Calculated properties

Q: What does r2SCAN+SOC give for a Se_P center in BaPd2PSb (Fmmm, No. 69) (1 in 6)?
A: The mean density of states in a window of roughly ±0.4 eV centred on E_F is 0.393 states/eV per atom.

Q: What does MS-B86bl give for a neutral Pd_Ag center in Zr4PdAg (P4/mmm, No. 123) (24-atom cell)?
A: The mean density of states in a window of roughly ±0.4 eV centred on E_F is 0.659 states/eV per atom.